Simulation summary

CoLa₃Si₂ (space group Pnma); r²SCAN+DMFT at 600 K with a fixed double counting, paramagnetic; paramagnet's gap by DMFT: 0.0 eV; mass enhancement by DMFT: 1.10; electronic heat capacity coefficient γ by DMFT, per formula unit: 6.6 mJ/(mol K²); instantaneous local moment by DMFT: 1.427 μB; lasting local moment by DMFT: 0.12 μB
In₅Ni₃Tm₂ (space group Cmc2₁); PBEsol+DMFT at 600 K with a fixed double counting, paramagnetic (remark: 4f levels left out; 4f moments left out); paramagnet's gap by DMFT: 0.0 eV; mass enhancement by DMFT: 1.11; electronic heat capacity coefficient γ by DMFT, per formula unit: 13.7 mJ/(mol K²); largest instantaneous local moment along one axis by DMFT: 0.98 μB; paramagnet's largest lasting local moment along one axis by DMFT: 0.06 μB
MnHf₃N (space group Cmcm), j: 1.0, double counting: fixed, kelvin: 600; r²SCAN+DMFT at 600 K with J = 1 eV and a fixed double counting, paramagnetic; paramagnet's gap by DMFT: 0.0 eV; largest instantaneous local moment along one axis by DMFT: 3.03 μB
FeMnB₃ (space group Cmcm); PBEsol+DMFT at 600 K with a fixed double counting, paramagnetic; paramagnet's gap by DMFT: 0.0 eV; largest instantaneous local moment along one axis by DMFT: 2.31 μB; paramagnet's largest lasting local moment along one axis by DMFT: 1.50 μB